Calculated properties

LAK on r2SCAN geometries predicts that a Zn atom (bonded to 4 O; 2.44 Å from the defect) at interstitial H (charge -1; as a hydroxyl; nearest metals Zn at 2.4 Å, In at 2.7 Å, Zn at 2.8 Å, In at 2.9 Å and In at 2.9 Å) in reduced-density amorphous InGaZnO₄ (ρ = 5.24 g cm⁻³) (remark: such values missed their lab check; a learned potential made the glass; it may ionize in a larger cell; metals trap two of the electrons, and in HSE06 such forms are almost never as stable as charge +1) has a quadrupole coupling C_Q of ⁶⁷Zn of 24.8 MHz.